Calculated properties

InScO3 (C2/m, #12), (100) face, 17.2 Å film
functional: DFT-PBEsol
electron affinity: 4.12 eV

AlN (Fm-3m), (001) surface, 16.2 Å film
functional: DFT-PBE
ionisation energy: 4.71 eV
measured: AlN (P63mc): ionisation energy = 9.5 eV (air-exposed epitaxial film, unchanged after sputter and anneal, synchrotron ARUPS)

In12P6BiSb4As (Cm, #8)
functional: MACE-MPA-0 (machine-learned potential)
E_form: -0.12 eV per atom

Nb3CN2 (P-6m2, #187), point defect V_C×, 24-atom cell
functional: DFT-PBEsol
avg. 1NN radial relaxation around the defect (+ outward, − inward): 0.029 angstrom
largest atomic shift in the host crystal: 0.029 angstrom